Calculated properties

Task: estimate the r2SCAN result for InGa<sub>2</sub>AlSb<sub>2</sub>As<sub>2</sub> [Cm].
Answer: volume per atom 27.2 Å3/atom

Q: What does r2SCAN give for Rb<sub>2</sub>MnCl<sub>4</sub>Br<sub>2</sub> [I4/mmm]?
A: The volume per atom is 28.7 Å3/atom.

Q: What does HISS give for Ga<sub>2</sub>BAs<sub>3</sub> [Imm2]?
A: The volume per atom is 19.1 Å3/atom.

Q: What does r2SCAN give for AuInAg<sub>2</sub> [P4/mmm]?
A: The volume per atom is 18.7 Å3/atom.